First-principles data

rhombohedral HfLa4O12Zr2 (R-3) by GGA-PBE => electron band mass 1.38 m_0
monoclinic S4SnZr (P2/m) by r2SCAN+rVV10 (remark: doubtful: the gap is so narrow that the bands may be inverted) => electron band mass 0.42 m_0